Computed values

Q: What does r²SCAN give for an O atom (bonded to 1 In and 2 Zn at 1.88 to 2.01 Å) in amorphous InGaZnO4 of low density (4.75 g/cm³) (defect-free, quenched sample 8) (remark: such values missed their lab check; a learned potential made the glass)?
A: The nuclear quadrupole coupling constant C_Q of ¹⁷O is 5.00 MHz and the quadrupolar asymmetry parameter ηQ is 0.68.